Calculated properties

Compound	System	Method	TS bond length of the new Sn-N bond [angstrom]	TS bond length of the new H-O bond [angstrom]	TS bond length of the new H-N bond [angstrom]	TS bond length of the scissile N-H bond [angstrom]	TS bond length of the scissile O-H bond [angstrom]	TS bond length of the scissile Sn-N bond [angstrom]
low-cristobalite SiO2(101) carrying 4.9 single (Q³) SiOH groups per 100 Å²	reaction O-SnMe(NMe2)2* + NH3 → O-SnMe(NH2)(NMe2)* + HNMe2 (co-reactant's ligand exchange; following O-H* + SnMe(NMe2)3 → O-SnMe(NMe2)2* + HNMe2; the grafted Sn is bonded to one O of the surface), 1.63 nm² cell	r2SCAN+rVV10	2.24	1.87	1.46	1.04	1.10	2.16